Computed values

monoclinic (P21/c) ZrO2 with La on 6.25% of the cation sites and compensating vacancies on 1.56% of the O sites, clamped to the polar phase's (001) plane at +2% biaxial strain, in its own lowest orientation, one quasi-random Zr30La2O63 cell by LDA (remark: not checked against measurements) => calculated band-gap energy (counting any defect levels) 3.41 eV
rock-salt GaN co-doped with 4.17 at.% Sr and 4.17 at.% Si (cation basis), stress-free, one quasi-random Ga44Sr2Si2N48 cell by HSE06 on r2SCAN+rVV10 geometries (remark: not checked against measurements) => E_VBM − E_VBM(wurtzite), aligned at the anions 0.04 eV, shift of the conduction band minimum from its wurtzite-phase value, referenced to the anions -1.29 eV
amorphous Ga-Zn-O with Ga:Zn = 2:1, O atom (bonded to 2 Ga and 1 Zn; to 2 Ga without the defect; 3.67 Å from the defect) at an O vacancy with one H 3.6 Å away (charge -1; as H on metal; the missing O was bonded to 2 Ga and 1 Zn; the metals nearest to the vacant site are Ga at 1.5 Å, Ga at 1.6 Å, Zn at 2.1 Å, Ga at 3.2 Å and Ga at 3.2 Å) by LAK on r2SCAN geometries (remark: such values missed their lab check; a learned potential made the glass; metals trap two of the electrons; includes a lasting rearrangement of the glass) => ¹⁷O quadrupole coupling constant (C_Q) -4.82 MHz
Ni2Si (space group Pnma, No. 62), vacancy-mediated antimony diffusion, starting from Sb on Ni's site and a vacancy of Ni, whose lowest pair has Sb moved to Si's site, axes b < a < c by optB86b-vdW on r2SCAN geometries (remark: the same calculation in r2SCAN missed its lab check; an upper bound) => Q at fixed vacancy concentration 0.78 eV
an intermediate of the gas-phase ligand exchange WH(O)F3 + BH3 → WH2(O)F2 + BH2F, singlet, with both the old and the new bonds by ωB97X-V => length of the W–F bond that is cleaved in the reaction 2.23 Å, Mayer bond order of the reaction's scissile W–F bond 0.27, length of the B–H bond that is cleaved in the reaction 1.42 Å, Mayer bond order of the reaction's scissile B–H bond 0.41, r(W–H) for the bond made in the reaction 1.83 Å, W–H Mayer BO (bond made in the reaction) 0.54
gaseous PdH(hfac), name: (hexafluoroacetylacetonato)hydridopalladium by binary-encounter-Bethe (BEB) theory on G0W0 levels//ωB97X-D3(BJ) (remark: not checked against measurements) => total electron impact ionisation cross-section at 70 eV 23.3 Å², total electron impact ionisation cross-section at 100 eV 24.4 Å², total electron impact ionisation cross-section at 200 eV 21.6 Å², total electron impact ionisation cross-section at 500 eV 13.9 Å², total electron impact ionisation cross-section at 1000 eV 8.78 Å²
reaction Ir(cod)(Cp)* → Ir(cod)* + (Cp)* on Ir(211) precovered with 7.7 O per nm², 1.82 nm² cell, cod: 1,5-cyclooctadiene by rev-vdW-DF2 (remark: this method missed its lab check on clean surfaces' barriers; any barrier to entering the layer is left out; DFT didn't follow the whole path) => transition-state energy relative to the gas-phase reactant -1.01 eV
amorphous-phase SiO2, θ(F) = 4.1 nm⁻², etch step (*O)2SiF2 + F(g) → (*O)SiF3 + *O• (F• breaking the Si-O back bond, from the Si side; once the site has reacted with 1 HF), at a site where one Si atom starts bonded to F at 1.56, F at 1.57, O at 1.60, O at 1.60 Å, 1.45 nm² cell by r2SCAN+rVV10 (remark: one patch of a glass that a learned potential made; one site of one small amorphous model; the surface is metastable, as it has a lower form) => d_Si-F (new bond, product) 1.56 Å